According to rev-vdW-DF2, *(CH₃)₂NNH₂ → *CH₃N(CH₂)NH₂ + *H over Ru(0001) (remark: not checked against measurements) has an energy of reaction with all species adsorbed separately of -0.50 eV.
According to rev-vdW-DF2, NH₃* → NH₂* + H* on Mo(110) precovered with 10.7 O/nm² (periodic surface cell of 1.12 square nanometres) (remark: not checked against measurements; the layer rearranges into a lower form than its reference; the layer has a lower arrangement that the search missed) has an energy of reaction with all species adsorbed separately of -0.29 eV.